Simulation summary

DFT (r2SCAN) predicts that intermetallic Au2AgAl (I4/mmm, No. 139) has an unscreened plasma energy of the conduction electrons of 8.97 eV, a plasmonic figure of merit −ε′/ε″ at 633 nm of 1.0, a solar absorptivity of the opaque material of 21 %, a luminous transmittance T_lum for a 10 nm thin film of 32 %, a width of the energy range where the principal components of Re ε differ in sign of 0.00 eV and a mean imaginary part of the interband dielectric function from 800 to 2500 nm of 10.
DFT (r2SCAN) predicts that lanthanum magnesium silicide (LaMgSi2) (I4_1/amd, No. 141) has an unscreened plasma energy of the conduction electrons of 3.10 eV, an unscreened plasma energy (minimum over polarisation directions) of 2.07 eV, a lowest-energy plasmon of 14.45 eV, a solar absorptivity of the opaque material of 46 %, a luminous transmittance T_lum for a 10 nm thin film of 23 % and a width of the energy range where the principal components of Re ε differ in sign of 0.00 eV.